DFT results

A (11-20) slab of trigonal MnTiSb2 (manganese titanium antimonide) in P-3m1, trigonal (8.0 Å thin film) was studied in MACE-MPA-0 (machine-learned potential), where its surface energy equals 1.0 J/m2.
a (1 0 0)-oriented orthorhombic ordered Ge0.5Si0.5O2 surface in Cmmm, orthorhombic (12.3 Å thin film) was studied in PBE+D3(BJ) (remark: doubtful: it includes the strain energy of another functional's geometry), where its surface energy equals 1.4 J/m2.
a (1 1 0)-oriented orthorhombic Ti-Mn-Zn-Pb compound TiMnZnPb surface in Pmm2, orthorhombic (9.4 Å thin film) was studied in PBEsol (remark: doubtful), where its surface energy equals 0.8 J/m2.
Within PBEsol, a (11-20)-oriented rhombohedral ordered Cd0.5Hg0.5S surface in R3m, rhombohedral (4.1 Å thin film) is found to have a surface energy of 0.3 J/m2.
The (110) surface of V2CrFe in P4/mmm (6.0 Å film) was studied in SevenNet-l3i5 (machine-learned potential), where its surface energy equals 2.7 J/m2.
a (11-20)-oriented trigonal zinc silicon nitride surface in P3m1, trigonal (9.2 Å thin film) was studied in RPBE (remark: doubtful: it includes the strain energy of another functional's geometry), where its surface energy equals 0.9 J/m2.
Within PBEsol, a (11-20)-oriented rhombohedral ordered Ga0.5Al0.5As0.75Sb0.25 surface in R3m, rhombohedral (4.1 Å thin film) is found to have a surface energy of 0.6 J/m2.
The (100) surface of Ga2S3 in Imm2 (3.6 Å film) was studied in LDA, where its surface energy equals 0.5 J/m2.
a (1 0 0)-oriented monoclinic Co-Ni-Al compound CoNiAl2 surface in P21, monoclinic (13.7 Å thin film) was studied in PBEsol, where its surface energy equals 2.0 J/m2.
Within PET-MAD-S 1.6 (machine-learned potential), a (0 0 1) slab of orthorhombic W2MoSi6 (tungsten molybdenum silicide) in C222, orthorhombic (19.7 Å thin film) is found to have a surface energy of 1.9 J/m2.
Within MACE-MPA-0 (machine-learned potential), a (0 1 0)-oriented monoclinic ordered AsSbS1.5Te1.5 surface in C2/m, monoclinic (8.0 Å thin film) is found to have a surface energy of 0.1 J/m2.
a (0 1 0)-oriented orthorhombic dicalcium cuprate surface in Immm, orthorhombic (5.7 Å thin film) was studied in PBEsol, where its surface energy equals 1.3 J/m2.
Within LDA, a (11-20) slab of rhombohedral AlNbN2 (aluminum niobium nitride) in R-3m, rhombohedral (7.2 Å thin film) is found to have a surface energy of 3.2 J/m2.
a (0 1 0)-oriented monoclinic Zn3SSeTe surface in Cm, monoclinic (8.2 Å thin film) was studied in LDA (remark: doubtful: it includes the strain energy of another functional's geometry), where its surface energy equals 0.5 J/m2.
When HfC (phase not stated) is measured, the mean surface energy is 1.825 J/m² (1773 K, multiphase equilibrium). a (0 0 1)-oriented NaCl-type hafnium carbide surface (4.6 Å thin film) was studied in vdW-DF2 (remark: doubtful: it includes the strain energy of another functional's geometry), where its surface energy equals 1.6 J/m2.
Within WC, a (0 0 1)-oriented gamma-lithium aluminate surface (6.3 Å thin film) is found to have a surface energy of 1.8 J/m2.